Simulation summary

Compound & Symmetry & System & Theory & Remark & Result & experiment \\
\hline
RuAs4 & C2221 & - & DFT (LDA) & - & Debye temperature from elastic constants 411.0 K & - \\
Li2PtH6 & Fm-3m & +2% uniaxial strain along [110] & DFT-PBEsol & - & average volume per atom 8.1 Å3/atom & - \\
VFeAu4 & Cmmm, no. 65 & - & DFT-r2SCAN & - & magnetic moment per atom 0.39 μB per atom & - \\
MoSe2 & P-6m2, no. 187 & under an applied pressure of 2 GPa & DFT-PBEsol & - & computed energy band gap 0.81 eV & MoSe2 (2H, P63/mmc) at ambient pressure: band gap = 1.1 eV (indirect) \\
SrPd2Sn2 & P4/nmm, no. 129 & - & DFT-PBEsol & - & average volume per atom 22.7 Å3/atom & - \\
Zn4SeSTe2 & C2, no. 5 & - & PET-OMat-S (machine-learned potential) & - & average volume per atom 25.5 Å3/atom & - \\
Pd4Cu3Pb & I4/mmm, no. 139 & in the unit cell of Pd4Cu3Ge & DFT-r2SCAN & - & mean nearest-neighbour distance 2.557 Å; mean distance d_avg of the 14 nearest atoms from the Pb site 2.808 Å & - \\
CoPd2 & C2/m, no. 12 & non-spin-polarized & AM05 & doubtful: it includes the strain energy of another functional's geometry & relative energy (reference: run with ferromagnetic initial moments) 455.2 meV per Co atom & - \\